DFT results

MACE-MPA-0 (machine-learned potential) run on HfMoCN [P3m1], biaxial ε_∥ = -3.6%, (0001) plane finished: elastic strain energy = 48.13 meV atom⁻¹, average of the two in-plane principal stresses (tension taken as positive) = -20.30 GPa
DFT (LDA) run on Ge5C [P2/m] (remark: doubtful: it includes the strain energy of another functional's geometry) finished: E_f = 0.41 eV per atom
r²SCAN+rVV10 run on AlBNP [P-6m2] finished: calculated band gap E_g = 1.00 eV
PET-OMat-S (machine-learned potential) run on ordered Al0.5In0.5 [P4/mmm] (remark: doubtful: it relaxed to a cell whose proportions differ from the given one's by over 8%; without LO-TO splitting) finished: maximum zone-center phonon frequency (no LO-TO splitting) = 174 cm⁻¹
WC run on Mn2AuAl [Pmmm] finished: total magnetic moment per atom = 1.46 μ_B/atom
PET-OMat-S (machine-learned potential) run on W4GeSi7 [Pm] finished: G_VRH = 153.3 GPa, aggregate Young's modulus Y (VRH) = 369.4 GPa
DFT-PBEsol run on Hf2Zr2CN3 [Imm2], +2% biaxial strain in the (010) plane finished: longest C–neighbour distance in the first coordination sphere = 2.319 angstrom, ε_⊥ (normal to the (010) plane) = -0.688 %
DFT (LDA) run on Mn3Ni2AgP3 [Amm2], biaxial ε_∥ = +1.6%, (001) plane finished: total magnetic moment per atom = 0.71 μ_B/atom